Task: estimate the HSE06 hybrid DFT result for Tl3Cd2MnF9 [P-3m1].
Answer: sizes of the largest moments within atomic spheres (Mn) 4.25 μB

Q: What does HSE06 hybrid DFT give for Mn2FeAlO6 [P1]?
A: The sizes of the largest moments within atomic spheres (Fe) is 3.95 μB, the sizes of the largest moments within atomic spheres (Mn) is 3.37 μB and the sizes of the largest moments within atomic spheres (O) is 0.13 μB.

Task: estimate the HSE06 hybrid DFT result for Cu2PdF6 [C2/c].
Answer: sizes of the largest moments within atomic spheres (Cu) 0.80 μB

Task: estimate the HSE06 hybrid DFT result for skutterudite CeRu4P12.
Answer: sizes of the largest moments within atomic spheres (Ce) 0.93 μB

Q: What does HSE06 hybrid DFT give for BaNiPdO4 [Imma]?
A: The sizes of the largest moments within atomic spheres (Ni) is 1.71 μB.

Task: estimate the HSE06 hybrid DFT result for Sr3CaMn3TiO12 [Pma2].
Answer: sizes of the largest moments within atomic spheres (Mn) 2.56 μB

Q: What does HSE06 hybrid DFT give for AgCoF4 [P-1]?
A: The sizes of the largest moments within atomic spheres (Co) is 3.07 μB and the sizes of the largest moments within atomic spheres (F) is 0.19 μB.

Task: estimate the HSE06 hybrid DFT result for Ti3S4 [C2/m].
Answer: sizes of the largest moments within atomic spheres (Ti) 1.04 μB

Q: What does HSE06 hybrid DFT give for VCl2·2H2O [C2/m]?
A: The sizes of the largest moments within atomic spheres (V) is 2.24 μB.

Q: What does HSE06 hybrid DFT give for C9H12ClCuN5O6 [P-1]?
A: The sizes of the largest moments within atomic spheres (Cu) is 0.75 μB.

Q: What does HSE06 hybrid DFT give for CoS2O6F2 [P-3]?
A: The sizes of the largest moments within atomic spheres (Co) is 2.67 μB.

Task: estimate the HSE06 hybrid DFT result for C2H14F4N2O2V [P-1].
Answer: sizes of the largest moments within atomic spheres (V) 0.73 μB and sizes of the largest moments within atomic spheres (O) 0.11 μB

Task: estimate the HSE06 hybrid DFT result for AlTi3S6 [C2/c].
Answer: sizes of the largest moments within atomic spheres (Ti) 0.75 μB

Q: What does HSE06 hybrid DFT give for La3Al2MoO9 [P-3m1]?
A: The sizes of the largest moments within atomic spheres (Mo) is 1.51 μB.

Q: What does HSE06 hybrid DFT give for CaCuRhO4 [Imma]?
A: The sizes of the largest moments within atomic spheres (Cu) is 0.71 μB and the sizes of the largest moments within atomic spheres (Rh) is 0.56 μB.

Q: What does HSE06 hybrid DFT give for CuC10N2H8I2Cl2 [P-1]?
A: The sizes of the largest moments within atomic spheres (Cu) is 0.67 μB.